First-principles data

MnLiKCl6(11-20) surface (space group P312), 9.3 Å film / r2SCAN (remark: doubtful: the cell's symmetry or starting geometry may have kept it from a lower structure) / largest atomic spin magnetic moment 3.012 μ_B
Ca2CrSbO6 (space group P21/c), (010) surface, 11.0 Å film / HSE06 / largest atomic spin magnetic moment 2.533 μ_B
Li2TlMnBr6 (space group P-1), (100) surface, 15.6 Å film / HSE06 / largest atomic spin magnetic moment 4.065 μ_B
Bi2GdO4Cl (space group P4/mmm), substitutional tellurium impurity at the chlorine site, 1 in 4 / HSE06 (remark: doubtful) / largest atomic spin magnetic moment 6.841 μ_B
Mn2MgP2O8F2 (space group P1) / LDA / largest atomic spin magnetic moment 3.601 μ_B
Mo4ReS9Te (space group Cm), sheet, 2 layers / HSE06+D3(BJ) / largest atomic spin magnetic moment 0.592 μ_B
PtRuBaO6(11-20) surface (space group P312), 7.9 Å film / HSE06 / largest atomic spin magnetic moment 0.908 μ_B
CuNb2O6 (space group P-1), (100) surface, 14.6 Å film / PBEsol (remark: not the ground state) / largest atomic spin magnetic moment 0.601 μ_B